Within r²SCAN, an O atom (neighbours Ga at 1.84 Å (which has 3 O), Ga at 1.88 Å (4 O), In at 2.10 Å (5 O); 3.09 Å from the defect) at an O vacancy (charge +1; the missing O was bonded to 3 Ga; nearest metals Ga at 1.8 Å, Ga at 2.5 Å, Ga at 2.7 Å, In at 3.0 Å and Ga at 3.3 Å) in amorphous oxide of In and Ga in the atomic ratio 1:1 (remark: a learned potential made the glass; it may ionize in a larger cell; this form is never the stable one in HSE06) is found to have a site-projected s spin magnetisation (PAW sphere) of 0.009 electrons and an atomic p spin population (PAW sphere) of 0.032 electrons.
Within r2SCAN+rVV10, MoOCl$_4$ adsorbate on the unpassivated Ta-terminated θ-TaN(0001) surface (coverage 1.12 per nm², reacted: split into MoCl2 (on Ta), O (on Ta) and 2 × Cl (on Ta), 1 Mo-O and 2 Mo-Cl bonds opened) (remark: the surface is metastable, as it has a lower form) is found to have a shortest bond from adsorbate Mo to surface Ta of 2.46 Å, a shortest bond from adsorbate Cl to surface Ta of 2.48 Å and a shortest bond from adsorbate O to surface Ta of 2.08 Å.
Within r2SCAN+rVV10, the band of the rock of CH3 bonded to Si (mixed with the wag of SiH2 bonded to C and Ge; Si-C stretch of CH3 bonded to Si; the lower in wavenumber of 2 such; one mode per cell) at the reacting site after the step SiH3CH3(g) → SiH2CH3* + H* (at the two atoms of one dimer (bare Ge and bare Ge)) on otherwise H-covered Si(001)-2×1 (2.4 nm² cell) (remark: the product may have lower forms) is found to have a contrib. of named motion to band of 41 %.
O vacancy with added F near the amorphous HfO$_2$/amorphous InGaZnO$_4$ interface (d$_{int}$ = 0.0 Å (in a-HfO$_2$, from interface #1)) was studied in HSE (remark: one site in one model), where its net spin magnetic moment in charge state +1 equals 0.00 μB, its d(F–Hf), shortest bond of the F atom, q = +1 equals 2.082 Å and its IAO charge of the F atom, charge state +1 equals -0.51 e.
V on Al's site in wurtzite AlN [P63mc] (charge +2) was studied in r²SCAN, where its smallest eigenvalue of the on-site force-constant matrix of V equals 33.0 eV/Å², its intermediate principal on-site spring constant k$_{mid}$ of vanadium equals 38.6 eV/Å² and its on-site IFC of V (stiffest axis) equals 38.6 eV/Å².
Within r²SCAN, heavily selenium-doped GaN (P63mc, 6.25% of the nitrogen replaced, 2.7×10²¹ dopant atoms/cm³) (periodically repeated neutral dopants, lattice constants fixed at the undoped r2SCAN values, no SOC) (remark: not checked against measurements; its carriers are neither clearly free nor bound) is found to have a doping-induced shift of the lowest sublevel of the split valence band edge of -0.352 eV, a spectral weight in the lowest-energy level arising from valence band edge splitting of 35 %, a doping-induced shift of the second-lowest sublevel of the split valence band edge of 0.249 eV and a spectral weight of the second-lowest sublevel of the split valence band edge of 59 %.
Within HSE06 on r2SCAN+rVV10 geometries, Ge-doped antipolar orthorhombic Pbca ZrO$_2$ with 6.25% of the cation sites occupied by Ge (epitaxial constraint: polar phase (111), biaxial strain 0%, orientation of lowest energy for this phase, 1 SQS, Zr$_{30}$Ge$_2$O$_{64}$) (remark: not checked against measurements) is found to have a calculated electronic band gap (counting any defect levels) of 4.89 eV.
Within optB86b-vdW, the AbA-CaC-AbA polytype of 3-layer MoSe$_2$ (atomic planes listed from the bottom, A/B/C for anions and a/b/c for cations) (remark: not checked against measurements) is found to have a calculated electronic band gap of 1.04 eV.
Within RPBE//rev-vdW-DF2, the reaction MoF* → Mo* + F* on Mo(110) (remark: this method puts whole depositions too far uphill) is found to have a ΔE of reaction with adsorbates at infinite separation of 0.41 eV.
CH3CH(CH3)CH2CH(CH3)CH3 adsorbed on Ru(10-11) was studied in rev-vdW-DF2, where its maximum C-C bond length within the adsorbate equals 1.54 Å.
An O atom (bonded to 2 In and 2 Zn; 3.64 Å from the defect) at interstitial H (charge -1; as H on metal; nearest metals Ga at 1.6 Å, In at 2.2 Å, Ga at 3.0 Å, Zn at 3.0 Å and Ga at 3.3 Å) in amorphous InGaZnO_x (In/Ga/Zn molar ratio 2/3/1) was studied in r²SCAN (remark: such values missed their lab check; a learned potential made the glass; usually not the lowest form at this charge; includes a lasting rearrangement of the glass; the sign means little, as η is near 1), where its NQCC C_Q for ¹⁷O equals -1.45 MHz and its electric field gradient asymmetry parameter equals 0.94.
a 4-atom Ag cluster on monolayer 1T-HfS2 (unreacted with the surface) was studied in r2SCAN+rVV10 (remark: this method missed its lab check), where its energy of the heaped or upright form less the flat-lying form equals -0.54 eV.
Within optB88-vdW//rev-vdW-DF2, SiH3I adsorbed on Si-terminated Mo3Si(110) (remark: the same calculation in rev-vdW-DF2 missed its lab check on binding energies; some starts fell apart, so it may be short-lived) is found to have an adsorption free energy in the harmonic approximation at 200 °C and 10 Pa of -0.30 eV, an adsorption free energy in the harmonic approximation at 300 °C and 10 Pa of -0.04 eV and an adsorption free energy in the harmonic approximation at 400 °C and 10 Pa of 0.22 eV.
Within r2SCAN ΔSCF, an O atom (neighbours In at 2.09 Å (which has 5 O), In at 2.15 Å (5 O), In at 2.31 Å (5 O), In at 2.51 Å (5 O); 2.47 Å from the defect) at an O vacancy (charge +2; the missing O was bonded to 4 In; nearest metals In at 2.2 Å, In at 2.5 Å, In at 2.6 Å, In at 2.6 Å and In at 3.7 Å) in amorphous InGaZnO_x (In/Ga/Zn molar ratio 10/1/1) (remark: not checked against measurements; a learned potential made the glass; without the cell's charged background, about 0.2 eV higher per unit of positive charge) is found to have an O 1s XPS binding energy shift vs. the mean over O atoms in the defect-free film of 0.52 eV.
Within vdW-DF2, AlMe3 adsorbed on bare Nb(110) (coverage 0.81 per nm², intact) (remark: the same calculation in r2SCAN+rVV10 missed its lab check; counts from the monomer, though the vapour can be largely dimers; at best metastable, as a reacted form is lower in r2SCAN+rVV10) is found to have an adsorption energy E$_{ads}$ (negative = exothermic) of -0.81 eV.
Within HSE, interstitial H near the a-HfO$_2$/a-InGaZn$_4$O$_7$ interface (host a-HfO$_2$, depth from interface 1: 2.7 Å, bonded neighbors: 1 O at q = +1, 1 Ga and 1 Zn at q = -1) (remark: one site in one model) is found to have a net spin magnetic moment in charge state 0 of 1 μB, a d(H–Hf), shortest bond of the H atom, q = 0 of 2.419 Å, an IAO charge of the H atom, charge state 0 of 0.03 e and a largest atomic Hirshfeld spin population, on H, charge state 0 of 0.58 μB.